We ran LAK ΔSCF on r²SCAN geometries on an O atom (neighbours Zn at 1.97 Å (which has 4 O), Zn at 1.97 Å (4 O), Ga at 2.00 Å (5 O), Zn at 2.08 Å (4 O); 2.56 Å from the defect) at an O vacancy (charge +2; the missing O was bonded to 4 Zn; nearest metals Zn at 1.9 Å, Zn at 2.2 Å, Zn at 2.4 Å, Zn at 2.7 Å and Zn at 2.9 Å) in amorphous 1:1:2 indium-gallium-zinc oxide (remark: not checked against measurements; a learned potential made the glass; without the cell's charged background, about 0.2 eV higher per unit of positive charge) and found that its O 1s binding energy relative to the average for oxygen in the defect-free film is 0.29 eV.
We ran HSE06 + transition-state theory with a kT/h prefactor on O-vacancy defect near the interface between Al2O3 and Si(001) (0.5 Å into the amorphous Al2O3 from interface 2, the lower (001) face of Si against Al2O3, total charge +1, reaction: H in the O vacancy → the vacancy + H on a nearby anion) (remark: one path at one site in one model; the products have a lower arrangement; not checked against measurements) and found that its log10(k_reverse [s⁻¹]) at 125 °C, incl. ZPE is -7.1 and its log10(k_reverse [s⁻¹]) at 400 °C, incl. ZPE is 1.3.
When palladium on the silicon site in 4H-silicon carbide [No. 186] (4H polytype, charge -1, spin 3/2, on the hexagonal site of Si, about C3v symmetry, nucleus: C with 3 Si at 1.84 Å and 1 Pd at 2.08 Å, 2.08 Å from the atom with the most spin, mean of 3 alike) is calculated with DD-PBE0 on HSE06 geometries, the A_iso(¹³C) is 12.0 MHz, the axial component b of the carbon-13 hyperfine tensor (A∥ = a + 2b) is 8.28 MHz and the net spin within the atom's Voronoi cell is 0.315 electrons.
We ran r²SCAN+rVV10 on the TaC/Al0.75Y0.25N/TaC stack in short circuit ((0001)-oriented wurtzite film, C-terminated (111) electrodes) (8 cation layers, cation-ordered alloy with the minority species in zigzag chains, rocksalt-structured TaC strained into lattice match with the film, sharp-interface monodomain model, layers indexed from the interface at the tail of P) (remark: not checked against measurements; the electrode is strained by up to 6.2%) and found that its mean Bader charge per cation in cation plane 7 is 2.28 e and its mean Bader charge per cation in cation plane 8 is 2.26 e.
We ran harmonic transition-state theory on r²SCAN+rVV10//rev-vdW-DF2 on the reaction Cu(hfac)2* → Cu(hfac)* + hfac* on Al/Cu-terminated θ-CuAl2(101) (hfac: hexafluoroacetylacetonate) (remark: the same calculation in rev-vdW-DF2 missed its lab check on barriers; the program warned about an electronic state; it probably has a faster way to split; no saddle was found on the path; further bonds break past the saddle) and found that its log10 of the reaction probability per gas-surface collision at 300 °C is 0.0.
We ran PBEsol on HSE06 geometries on a silicon-on-hafnium antisite neighboring aluminum on the silicon site in hafnon (hafnium silicate) (charge 0, spin 1/2, about C1 symmetry, nucleus: Si with 4 O at 1.57 to 1.64 Å, 2.77 Å from the atom with the most spin) (remark: a lower, rearranged state exists) and found that its net spin within the atom's Voronoi cell is -0.001 electrons.
When an O atom (bonded to 2 Ga and 1 Zn; 3.66 Å from the defect) at interstitial H (charge -1; as H on metal; nearest metals Zn at 1.6 Å, Zn at 1.7 Å, Zn at 2.8 Å, Ga at 3.0 Å and Zn at 3.1 Å) in amorphous Ga-Zn oxide (Ga:Zn = 2:1) is calculated with r2SCAN meta-GGA (remark: such values missed their lab check; a learned potential made the glass; usually not the lowest form at this charge), the ¹⁷O quadrupolar coupling constant C_Q is 5.60 MHz and the quadrupolar asymmetry parameter η_Q is 0.58.
When layered hexagonal (held flat) GaN with Lu on 33.3% of the cation sites (clamped to the wurtzite phase's (0001) plane at 0% biaxial strain, one quasi-random Ga32Lu16N48 cell) is calculated with r²SCAN+rVV10, the ECN of Ga is 3.2, the mean bond length of gallium atoms is 1.880 Å, the ECN of Lu is 4.2, the mean bond length of lutetium atoms is 2.146 Å, the ECN of N is 3.0 and the mean bond length of nitrogen atoms is 1.931 Å.
When zirconium on the aluminum site neighboring yttrium on the aluminum site in aluminum nitride (AlN) (charge -1, spin 1, about Cs symmetry, nucleus: Y with 5 N at 2.18 to 2.87 Å, part of the defect, 2.89 Å from the atom with the most spin) is calculated with r²SCAN on HSE06 geometries (remark: hardly checked against measurements for such a metal; sensitive to the k-mesh; the orbital term is left out, and may be large; the isotropic part lacks core polarization), the isotropic part of the ⁸⁹Y hyperfine tensor is -7.08 MHz and the anisotropic ⁸⁹Y hyperfine parameter b (A∥ = a + 2b) is 2.67 MHz.
We ran r²SCAN on r²SCAN+rVV10 geometries on a C atom (in C5H7O2; bonded to O and 2 C; one of 2 alike) of reacted acetylacetone (enol) (split into C5H7O2 (on In) and H (on O)) on hydroxylated bixbyite In2O3(111), with 3.4 bridging OH per nm² (coverage 0.56 per nm²) (remark: other products may be lower; less sure, as electrons probably drifted into a level that the hole pulls down) and found that its net Bader charge of the core-ionized carbon atom, core-hole charge included is -0.37 e and its adsorbate Bader electron gain in the core-hole state (overstates charge transfer) is 0.25.
When a surface Mo atom (bonded to 10 Mo, and to C of the adsorbate; level with the adsorbate-free surface's top heavy atom; one of 2 alike) beside intact adsorbed SiPh(OMe)3 on bare Mo(110) (coverage 0.65 per nm²) is calculated with r²SCAN ΔSCF on r²SCAN+rVV10 geometries (remark: its lab check passed, but had no case like this), the BE(Mo 3d5/2) relative to the Fermi edge with single-line experimental calibration is 227.69 eV, the binding energy offset of the molybdenum 3d5/2 photoemission peak from the substrate's own peak is -0.21 eV, the Mo 3d5/2 XPS shift due to initial-state effects, measured from the substrate's own peak is -0.10 eV and the final-state contribution to the Mo 3d5/2 core-level shift relative to the substrate peak is -0.11 eV.
When gaseous PdCpH (name: (cyclopentadienyl)hydridopalladium) is calculated with PBE0-D3(BJ)//ωB97X-D3(BJ) (remark: not checked against measurements; lacks the spin-orbit correction), the anion vertical electron detachment energy (VEDE) is 2.10 eV.
When outward diffusion of H at the Sc-terminated ScSi(010) surface (axes c < a < b, the most weakly bound atom of an adsorbed layer of 10.3 H atoms/nm² (6 per cell), with the others left on the surface, from its most stable site 2.15 to 4.3 Å deep to that up to 2.15 Å deep, no tunneling) is calculated with r²SCAN+rVV10 + harmonic transition-state theory on rescaled rev-vdW-DF2 geometries and vibrations (remark: not checked against measurements), the log₁₀[k(200 °C)/s⁻¹] is 3.1, the log₁₀[k(300 °C)/s⁻¹] is 4.8 and the log₁₀[k(400 °C)/s⁻¹] is 6.1.
When an F atom (in F5W; bonded to W; F-W 1.89 Å) of the adsorbed product of the step WF6 → WF5* + F* on bare Ir(111) (coverage 0.98 per nm²) is calculated with r²SCAN ΔSCF on r²SCAN+rVV10 geometries (remark: not checked against measurements; the product may have lower forms; a charge-transfer final state, so the main line may lie higher), the F 1s BE shift (after adding the work function of the surface without adsorbates, reference: F attached to W in WF6 vapor) is -4.69 eV and the electronic relaxation part of the work-function-corrected fluorine 1s XPS shift vs. F attached to W in WF6 vapour (Φ of the adsorbate-free surface added) is -2.70 eV.
When calcium at the coincidence-lattice interface between the (111) face of Cu and the (0001) face of Ru (1 solute per 0.72 nm², 13:12 surface unit cell match, twist angle 16.1°, Ru strain -2.7% and -2.7%) is calculated with DFT (PBEsol) (remark: not checked against measurements; an idealized interface, with no sites tried inside the Ru), the segregation energy at the preferred site with respect to the substitutional position in bulk Cu (negative = exothermic) is -0.49 eV.
We ran RPBE on a lone Co adatom on stepped Mg(0001) at the B step (triangular microfacet) (remark: the same calculation in r2SCAN+rVV10 missed its lab check on metal adatoms; the adatom is metastable, as it's lower once it enters or rearranges the surface) and found that its E_ads at the step foot (vs. free atom, negative = bound) is -2.831 eV.
When Pt(111) with adsorbed SiHF3 is calculated with rev-vdW-DF2 (remark: this method missed its lab check on binding energies; some starts fell apart, so it may be short-lived), the harmonic Gibbs free energy of adsorption at 10 Pa and 200 °C is 0.88 eV, the harmonic Gibbs free energy of adsorption at 10 Pa and 300 °C is 1.09 eV and the harmonic Gibbs free energy of adsorption at 10 Pa and 400 °C is 1.30 eV.
We ran PBEsol at r²SCAN's lattice on oxygen on the phosphorus site neighboring magnesium on the gallium site in gallium phosphide (GaP) (charge -2, Cs symmetry, local vibrational mode: the 2nd highest of 4, shared by the defect's O and Mg) and found that its vibrational wavenumber in the harmonic approximation using a cell with 64 sites and a single k point is 488 1/cm.
When an ordered monolayer of the phosphonic acid C18H39O3P (R-PO(OH)2 → RPO3H* + ½ H2, R = octadecyl) on clean Co(0001) (3.81 molecules/nm², 1 per cell) is calculated with optB88-vdW on rev-vdW-DF2 geometries (remark: not checked against measurements; noisy by about 0.05 eV), the bare-surface work function Φ_0 is 5.23 eV.
We ran r²SCAN ΔSCF on a native oxygen interstitial neighboring zirconium on the lanthanum site in hexagonal lanthanum oxide (charge +1, on the O site with 6 La at 2.73 Å, atom: Zr with 6 O at 2.08 to 2.27 Å, part of the defect) (remark: such values missed their lab check, which had only other elements) and found that its Zr 3d BE shift referenced to the zirconium-on-lanthanum defect with charge +1 is -0.04 eV, its initial-state contribution to the Zr 3d core-level shift relative to substitutional Zr on the La site in charge state +1 is -0.08 eV and its final-state component of the Zr 3d CLS (vs. Zr_La with q = +1) is 0.04 eV.
We ran DFT (PBEsol) on the band of the O-H stretch of hydrogen-bonded OH bonded to two Hf (the higher in wavenumber of 2 such; one mode per cell) at the reacting site after the step O-H* + SiCl4 → O-SiCl3* + HCl on hydroxylated (-111)-oriented monoclinic HfO2 surface with 2.3 × 10¹⁴ terminal and 2.3 × 10¹⁴ bridging OH per cm² (supercell cross-section 1.3 nm²) (remark: the product may have lower forms) and found that its bond length averaged over the stretching bonds is 1.003 Å.
When an O atom (of a hydroxyl; neighbours Ga at 1.85 Å (which has 4 O), Zn at 1.97 Å (4 O); H at 0.971 Å; 0.97 Å from the defect) at interstitial H (charge +1; as a hydroxyl; nearest metals Ga at 2.4 Å, Zn at 2.6 Å, Ga at 2.7 Å, Zn at 2.9 Å and Ga at 3.1 Å) in amorphous Ga-Zn oxide (Ga:Zn = 1:1) is calculated with r2SCAN meta-GGA (remark: such values missed their lab check; a learned potential made the glass), the ¹⁷O quadrupolar coupling constant C_Q is 6.95 MHz and the quadrupolar asymmetry parameter η_Q is 0.80.
When gaseous TiH(iPr)3 (name: hydridotriisopropyltitanium) is calculated with B2GP-PLYP-D3(BJ)//ωB97X-D3(BJ) (remark: not checked against measurements), the AIE (cation rearranges) is 5.75 eV, the vertical electron affinity EA_v is 0.12 eV, the EA (adiabatic) is 0.69 eV and the anion vertical electron detachment energy (VEDE) is 0.92 eV.
When hexagonal Ti2AlN [No. 194] (MAX phase, uniaxial tension along [10-10], all other stress components relaxed) is calculated with DFT (PBEsol) (remark: the same calculation in r2SCAN missed its lab check), the tensile σ_ideal (first true-stress peak) is 26.2 GPa.
We ran HSE06 ΔSCF on r²SCAN+rVV10 geometries on a surface N atom (bonded to 2 H and Ga, and to Mo of the adsorbate; donating an H bond to N; level with the adsorbate-free surface's top heavy atom) beside intact adsorbed MoO2Cl2 on (NH2 + H)/GaN(10-10) (one Ga-NH2 bond per top Ga, one N-H bond per top N) (adsorbed at an areal density of 1.01/nm²) (remark: its lab check passed, but had no case like this) and found that its N 1s core-level binding energy (CLBE, from the surface's pre-adsorption vacuum level, aligned to one measured peak) is 402.84 eV and its binding energy offset of the nitrogen 1s photoemission peak from the substrate's own peak is 1.66 eV.
When molybdenum on the tungsten site neighboring chlorine on the sulfur site in 2H-tungsten disulfide (2H polytype, at the measured lattice, charge +1, atom: S with 2 W at 2.39 Å and 1 Mo at 2.40 Å, 2.4 Å from the defect) is calculated with HSE06 ΔSCF on r²SCAN geometries (remark: such values missed their lab check, which had only other elements), the S 2p BE shift vs. pristine crystal is 0.48 eV.
When a hydrogen interstitial defect neighboring aluminum on the silicon site in zircon (ZrSiO4) (charge +1, spin 1/2, about C1 symmetry, nucleus: Zr with 8 O at 2.06 to 2.32 Å, 2.23 Å from the atom with the most spin) is calculated with r²SCAN on HSE06 geometries (remark: the isotropic part is numerically unsure by about 3 MHz; the isotropic part lacks core polarization; in a test radical the isotropic part was over 25% off the all-electron value), the ⁹¹Zr isotropic hyperfine coupling constant is 6.94 MHz.
When strontium on the zirconium site neighboring chlorine on the oxygen site in monoclinic zirconia (charge -2, spin 1/2, on the O site with 3 Zr at a mean 2.09 Å, about C1 symmetry, nucleus: O with 4 Zr at 2.11 to 2.40 Å, 2.14 Å from the atom with the most spin) is calculated with r²SCAN on HSE06 geometries (remark: in a test radical the isotropic part was over 25% off the all-electron value), the isotropic part of the ¹⁷O hyperfine tensor is -1.70 MHz and the uniaxial hyperfine constant b of the oxygen-17 nucleus (A∥ = a + 2b) is -5.46 MHz.
When the aqueous conversion of [Cu(C2H2N3)(C2H3N3)(H2O)3]⁺ (square pyramidal, doublet, ligand bound by 2 ring N, protonated at ring N) to [Cu(C2H3N3)2(OH)(H2O)]⁺ (square planar, doublet, ligand bound by 2 ring N, protonated at ring N ×2) (balanced by liquid water; ligand, in any protonation state: 1,2,4-triazole) is calculated with PBE0-D3(BJ)/SMD//B3LYP-D4 with no outer waters (remark: not checked against measurements), the change in standard Gibbs free energy at 25 °C is 21.6 kJ mol⁻¹.
We ran HSE06-D3(BJ)//r²SCAN+rVV10 on the etch step Cl2(g) → Cl (on the site's neighbour Si) + Cl (on the site's own Si), with the surface's Si-Si parted (the first reaction of Cl2 near the Si-Si back bond of (*Si)(*SiH)2SiH) on Si(110):H (1 H per top Si) (supercell cross-section 1.25 nm²) (remark: r2SCAN+rVV10 missed its lab check on barriers; another bond may react more easily) and found that its barrier height ΔE‡ above the adsorbed pre-reaction complex is 0.82 eV, its E(TS) − E(separated reactants) is 0.60 eV, its E_a,rev is 3.22 eV and its overall reaction barrier, taken as the greatest climb from any state to one after it is 0.82 eV.
When intact adsorbed WF6 on clean Ge(100)-p(2×2) with buckled dimers (adsorbed at an areal density of 0.78/nm²) is calculated with r²SCAN on r²SCAN+rVV10 geometries (remark: partly dissociated, with a bond stretched by over 18%), the adsorbate-induced vacuum level shift relative to the adsorbate-free surface is 0.79 eV.
When PtAl2 [Fm-3m] (fluorite-type structure, under a constant hydrostatic pressure of 4 GPa, in tension along [100], other stresses relaxed, stress and strain counted from the hydrostatic state) is calculated with r2SCAN meta-GGA (remark: not checked against measurements; in r2SCAN an instability sets in before the peak), the tensile σ_ideal (first true-stress peak) is 43.2 GPa and the engineering tensile strain at peak stress is 55 %.